Calculated properties

Calculations on bis(ethylcyclopentadienyl)ruthenium adsorbed on a full inhibitor layer of butanethiol (bound by BuSH → C4H9S* + ½ H2; 7.0 per nm²), less one molecule per cell, on bare Rh(111) (0.99 nm² cell) with rev-vdW-DF2//r2SCAN+rVV10 (remark: not checked against measurements; its electronic state is in doubt; r2SCAN+rVV10's magnetism here may be an artefact; the reference layer relaxed to a lower form) yield a molecular adsorption energy (negative if bound) of -0.63 eV. With optB88-vdW//r2SCAN+rVV10, we obtain for HfCl4 adsorbed on a full inhibitor layer of CF3C2H4SH (bound by CF3C2H4SH → C3H4SF3* + ½ H2; 5.7 per nm²) on clean (0001) surface of ruthenium (1.57 nm² periodic slab model) (remark: not checked against measurements) a molecular adsorption energy (negative if bound) of -0.43 eV. Calculations on H2 adsorbed on TiN(111), with a full layer of O in the places of the next N, and H on one O in three, carrying the product of O-H* + CoCp(CO)2 → O-Co(CO)2* + CpH (0.93 nm² periodic slab model) with r2SCAN+rVV10 (remark: not checked against measurements; includes a rearrangement of the surface; the precursor's own reaction is doubtful) yield a molecular adsorption energy (negative if bound) of -0.18 eV. With r2SCAN+rVV10, we obtain for tetrakis(dimethylamido)hafnium adsorbed on a full inhibitor layer of (dimethylamino)trimethylsilane (bound by SiMe3(NMe2) → SiC3H9* + C2H6N*; 1.1 per nm²), less one molecule per cell, on (2×1) oxygen-covered Mo(110) surface (½ ML in threefold sites) (1.82 nm² periodic slab model) (remark: not checked against measurements) a molecular adsorption energy (negative if bound) of -3.28 eV. Calculations on H2 adsorbed on a full inhibitor layer of CF3COOH (bound by CF3COOH + OH* → C2O2F3* + H2O; 3.4 per nm²) on a-SiO2 with a surface OH coverage of 4.1 per nm² (1.45 nm² periodic slab model) with ωB97M-V//r2SCAN+rVV10 (remark: r2SCAN+rVV10 missed its lab check on layers' densities and losses; one patch of a glass that a learned potential made; the slab has a lower form) yield a molecular adsorption energy (negative if bound) of -0.12 eV. With rev-vdW-DF2//r2SCAN+rVV10, we obtain for tricarbonyl(cycloheptatriene)molybdenum adsorbed on a full inhibitor layer of aniline (bound by aniline → C6H6N* + ½ H2; 2.7 per nm²), less one molecule per cell, on clean (110) surface of tungsten (1.48 nm² periodic slab model) (remark: not checked against measurements) a molecular adsorption energy (negative if bound) of -1.09 eV. Calculations on MoO2Cl2 adsorbed on a full inhibitor layer of acetylacetone (enol) (bound by Hacac + OH* → C5H7O2* + H2O; 3.1 per nm²), less one molecule per cell, on a-Ta2O5 with a surface OH coverage of 4.7 per nm² (1.27 nm² periodic slab model) with HSE06-D3(BJ)//r2SCAN+rVV10 (remark: not checked against measurements; one patch of a glass that a learned potential made; the slab has a lower form) yield a molecular adsorption energy (negative if bound) of -1.67 eV. With r2SCAN+rVV10, we obtain for MoO2Cl2 adsorbed on a full inhibitor layer of butanethiol (bound by BuSH + F* → C4H9S* + HF; 4.2 per nm²) on F-terminated amorphous HfO2 (6.7 F nm⁻²) (1.19 nm² periodic slab model) (remark: not checked against measurements; one patch of a glass that a learned potential made; the slab has a lower form) a molecular adsorption energy (negative if bound) of -0.98 eV.